First-principles data

monoclinic cesium tantalate (C2/m) | r2SCAN+rVV10 | mass density: 6.88 g/cc | formation energy with respect to competing phases: 3 meV atom⁻¹ | cohesive energy Ec: 6.43 eV atom⁻¹
trigonal calcium sulfite (P-3) | r²SCAN | mass density: 2.92 g/cc | formation energy with respect to competing phases: 51 meV atom⁻¹ | cohesive energy Ec: 5.06 eV atom⁻¹
tetragonal InCoW2 (I4/mmm) | r²SCAN | mass density: 13.49 g/cc | cohesive energy Ec: 5.68 eV atom⁻¹ | Fermi-level density of states: 0.402 per eV per atom
tetragonal InLi5As2Te (I-4m2) | r2SCAN+rVV10 | mass density: 3.87 g/cc | formation energy with respect to competing phases: -24 meV atom⁻¹ | cohesive energy Ec: 3.01 eV atom⁻¹
Li2CuGa4 (P4/mmm) | r²SCAN | mass density: 5.53 g/cc | formation energy with respect to competing phases: 113 meV atom⁻¹ | cohesive energy Ec: 2.80 eV atom⁻¹ | Fermi-level density of states: 0.30 per eV per atom
cubic MgSc3N (Pm-3m) | r²SCAN | mass density: 3.13 g/cc | formation energy with respect to competing phases: -4 meV atom⁻¹ | cohesive energy Ec: 4.62 eV atom⁻¹ | Fermi-level density of states: 0.77 per eV per atom
orthorhombic Be2ZnTe3 (Cmc21) | r2SCAN+rVV10 | mass density: 5.34 g/cc | formation energy with respect to competing phases: 10 meV atom⁻¹ | cohesive energy Ec: 3.30 eV atom⁻¹
rhombohedral NbTi3C2N2 (R-3m) | r²SCAN | mass density: 5.93 g/cc | formation energy with respect to competing phases: 21 meV atom⁻¹ | cohesive energy Ec: 7.04 eV atom⁻¹ | Fermi-level density of states: 0.37 per eV per atom
monoclinic NbAg3O4 (C2/c) | r²SCAN | mass density: 7.19 g/cc | cohesive energy Ec: 4.63 eV atom⁻¹
orthorhombic GeNb2S4 (Pmma) | r2SCAN+rVV10 | mass density: 4.88 g/cc | formation energy with respect to competing phases: 49 meV atom⁻¹ | cohesive energy Ec: 5.31 eV atom⁻¹ | Fermi-level density of states: 0.02 per eV per atom
cubic SrNaP (F-43m) | r²SCAN | mass density: 2.70 g/cc | cohesive energy Ec: 3.06 eV atom⁻¹
hexagonal RaGe3 (P63/mmc) | r2SCAN+rVV10 | mass density: 6.80 g/cc | formation energy with respect to competing phases: 79 meV atom⁻¹ | cohesive energy Ec: 3.81 eV atom⁻¹ | Fermi-level density of states: 0.32 per eV per atom